First-principles data

Compound & Symmetry & Theory & Result \\
\hline
Li4Mn3Sb(PO4)4 & P1 & r2SCAN+U & occupation n_3d per Mn atom 5.2; mean energy of the filled manganese 3d states measured from the valence band edge -3.03 eV; occupation n_5s per Sb atom 1.8; mean energy of the filled antimony 5s states measured from the valence band edge -7.62 eV; occupation n_5p per Sb atom 1.9; mean energy of the filled antimony 5p states measured from the valence band edge -3.38 eV \\
Sr3MgZn8 & R3m & r2SCAN & occupation n_3d per Zn atom 10; Zn 3d-band center vs. EF (occupied states) -7.35 eV \\
NaPuO2 & C2/c & r2SCAN+U & occupation n_6d per Pu atom 1.3; mean energy of the filled plutonium 6d states measured from the valence band edge -4.65 eV; occupation n_5f per Pu atom 5.3; mean energy of the filled plutonium 5f states measured from the valence band edge -0.90 eV; occupation n_2p per O atom 4.9; mean energy of the filled oxygen 2p states measured from the valence band edge -4.17 eV \\
Ba2Nb2O7 & C2/m & r2SCAN & occupation n_5p per Ba atom 6.0; mean energy of the filled barium 5p states measured from the valence band edge -9.70 eV; occupation n_4d per Nb atom 2.7; mean energy of the filled niobium 4d states measured from the valence band edge -2.50 eV; occupation n_2p per O atom 5.0; mean energy of the filled oxygen 2p states measured from the valence band edge -1.38 eV \\
NaTl2TmF6 & C2/m & r2SCAN & occupation n_2p per F atom 5.6; mean energy of the filled fluorine 2p states measured from the valence band edge -2.07 eV \\
Sr3Mg2Zn9 & Immm & r2SCAN & occupation n_3d per Zn atom 10; Zn 3d-band center vs. EF (occupied states) -7.35 eV \\
Ta2NbP & Cmcm & r2SCAN & occupation n_5d per Ta atom 4.1; Ta 5d-band center vs. EF (occupied states) -2.74 eV; occupation n_4d per Nb atom 4.3; Nb 4d-band center vs. EF (occupied states) -2.52 eV; occupation n_3p per P atom 3.5; P 3p-band center vs. EF (occupied states) -5.49 eV \\
Ca8Bi5Te & I-4 & r2SCAN+rVV10 & occupation n_6s per Bi atom 1.8; Bi 6s-band center vs. EF (occupied states) -9.94 eV; occupation n_6p per Bi atom 4.8; Bi 6p-band center vs. EF (occupied states) -1.32 eV; occupation n_5s per Te atom 1.9; Te 5s-band center vs. EF (occupied states) -11.19 eV \\
VCrFeAl & F-43m & r2SCAN & occupation n_3p per Al atom 2.6; Al 3p-band center vs. EF (occupied states) -3.50 eV \\
Y2PdAuGa4 & Amm2 & r2SCAN & occupation n_4d per Y atom 2.1; Y 4d-band center vs. EF (occupied states) -2.69 eV; occupation n_4d per Pd atom 9.2; Pd 4d-band center vs. EF (occupied states) -3.59 eV; occupation n_5d per Au atom 9.5; Au 5d-band center vs. EF (occupied states) -5.59 eV \\
Pt3In8Ga & Pm-3m & r2SCAN & occupation n_4s per Ga atom 1.1; Ga 4s-band center vs. EF (occupied states) -6.48 eV; occupation n_4p per Ga atom 2.4; Ga 4p-band center vs. EF (occupied states) -3.41 eV \\
LaPO & Cmcm & r2SCAN & occupation n_2p per O atom 4.7; O 2p-band center vs. EF (occupied states) -3.47 eV \\
KMnPO3F3 & P2_1/c & r2SCAN+U & occupation n_2p per O atom 5.1; mean energy of the filled oxygen 2p states measured from the valence band edge -3.51 eV; occupation n_2p per F atom 5.6; mean energy of the filled fluorine 2p states measured from the valence band edge -4.41 eV \\
ScZrFeNi & F-43m & r2SCAN & occupation n_3d per Ni atom 8.8; Ni 3d-band center vs. EF (occupied states) -2.52 eV \\
YPdP & P6_3/mmc & r2SCAN & occupation n_4d per Y atom 2.0; Y 4d-band center vs. EF (occupied states) -3.22 eV; occupation n_4d per Pd atom 9.3; Pd 4d-band center vs. EF (occupied states) -3.97 eV; occupation n_3p per P atom 3.9; P 3p-band center vs. EF (occupied states) -3.78 eV \\
SrNi2Sn2 & C2/m & r2SCAN & occupation n_3d per Ni atom 9.0; Ni 3d-band center vs. EF (occupied states) -1.67 eV; occupation n_5s per Sn atom 1.6; Sn 5s-band center vs. EF (occupied states) -7.58 eV; occupation n_5p per Sn atom 3.2; Sn 5p-band center vs. EF (occupied states) -2.75 eV \\
CsCuSb2Cl8 & P-1 & r2SCAN+rVV10 & occupation n_5p per Cs atom 6.0; mean energy of the filled cesium 5p states measured from the valence band edge -7.66 eV; occupation n_3d per Cu atom 9.8; mean energy of the filled copper 3d states measured from the valence band edge -0.33 eV; occupation n_5s per Sb atom 1.8; mean energy of the filled antimony 5s states measured from the valence band edge -8.54 eV \\
Ba2HfIrO6 & Fm-3m & r2SCAN & occupation n_2p per O atom 5.0; O 2p-band center vs. EF (occupied states) -3.82 eV \\
Tm2OsB6 & Pbam & r2SCAN & occupation n_5d per Tm atom 2.1; Tm 5d-band center vs. EF (occupied states) -4.43 eV; occupation n_5d per Os atom 6.7; Os 5d-band center vs. EF (occupied states) -3.80 eV; occupation n_2p per B atom 2.5; B 2p-band center vs. EF (occupied states) -4.80 eV \\
KSrMoF6 & P-31c & r2SCAN+U & occupation n_3p per K atom 6.0; mean energy of the filled potassium 3p states measured from the valence band edge -11.84 eV; occupation n_4d per Mo atom 3.8; mean energy of the filled molybdenum 4d states measured from the valence band edge -2.36 eV; occupation n_2p per F atom 5.7; mean energy of the filled fluorine 2p states measured from the valence band edge -4.05 eV \\
OsPS & P2_1/c & r2SCAN & occupation n_5d per Os atom 7.0; mean energy of the filled osmium 5d states measured from the valence band edge -2.81 eV; occupation n_3p per P atom 3.4; mean energy of the filled phosphorus 3p states measured from the valence band edge -3.84 eV; occupation n_3p per S atom 4.2; mean energy of the filled sulfur 3p states measured from the valence band edge -5.17 eV \\
YAu6Al & C2/m & r2SCAN & occupation n_4d per Y atom 2.3; Y 4d-band center vs. EF (occupied states) -3.36 eV; occupation n_5d per Au atom 9.7; Au 5d-band center vs. EF (occupied states) -4.82 eV; occupation n_3p per Al atom 2.5; Al 3p-band center vs. EF (occupied states) -4.27 eV \\
Hf4MnIn & C2/c & r2SCAN & occupation n_5d per Hf atom 3.0; Hf 5d-band center vs. EF (occupied states) -1.68 eV; occupation n_3d per Mn atom 5.8; Mn 3d-band center vs. EF (occupied states) -2.25 eV; occupation n_5s per In atom 1.1; In 5s-band center vs. EF (occupied states) -6.16 eV \\
Sr6CdZr(BO3)6 & R-3 & r2SCAN & occupation n_4d per Cd atom 10; mean energy of the filled cadmium 4d states measured from the valence band edge -5.98 eV; occupation n_4d per Zr atom 1.8; mean energy of the filled zirconium 4d states measured from the valence band edge -4.02 eV; occupation n_2p per B atom 1.0; mean energy of the filled boron 2p states measured from the valence band edge -4.04 eV \\
C13H15N3O2S & P-1 & r2SCAN+rVV10 & occupation n_2p per N atom 3.6; mean energy of the filled nitrogen 2p states measured from the valence band edge -3.02 eV; occupation n_3p per S atom 1.6; mean energy of the filled sulfur 3p states measured from the valence band edge -6.90 eV \\
Cu6Zn8Ge & R-3 & r2SCAN & occupation n_3d per Cu atom 9.8; Cu 3d-band center vs. EF (occupied states) -3.52 eV; occupation n_3d per Zn atom 10; Zn 3d-band center vs. EF (occupied states) -7.41 eV; occupation n_4s per Ge atom 1.7; Ge 4s-band center vs. EF (occupied states) -8.96 eV \\
Sr2Rh3PtAs4 & P-4m2 & r2SCAN & occupation n_4p per As atom 3.7; As 4p-band center vs. EF (occupied states) -4.07 eV \\
KNaNpBr6 & P-31c & r2SCAN+U & occupation n_3p per K atom 6.0; mean energy of the filled potassium 3p states measured from the valence band edge -11.92 eV; occupation n_6d per Np atom 2.2; occupation n_5f per Np atom 3.8; mean energy of the filled neptunium 5f states measured from the valence band edge -0.93 eV; occupation n_4p per Br atom 5.4 \\
C8H15NO6 & P1 & r2SCAN+rVV10 & occupation n_2p per N atom 3.9; mean energy of the filled nitrogen 2p states measured from the valence band edge -6.99 eV \\
Ir3Cu & C2/m & r2SCAN & occupation n_5d per Ir atom 7.9; Ir 5d-band center vs. EF (occupied states) -3.66 eV; occupation n_3d per Cu atom 9.7; Cu 3d-band center vs. EF (occupied states) -2.93 eV \\
BiMgAtO6 & P312 & r2SCAN & occupation n_6s per Bi atom 1.8; mean energy of the filled bismuth 6s states measured from the valence band edge -8.27 eV; occupation n_6p per Bi atom 1.1; mean energy of the filled bismuth 6p states measured from the valence band edge -4.19 eV; occupation n_6p per At atom 1.5; mean energy of the filled astatine 6p states measured from the valence band edge -6.09 eV \\
TiMo3 & P21/m & r2SCAN & occupation n_3d per Ti atom 2.8; Ti 3d-band center vs. EF (occupied states) -1.65 eV; occupation n_4d per Mo atom 5.3; Mo 4d-band center vs. EF (occupied states) -2.30 eV \\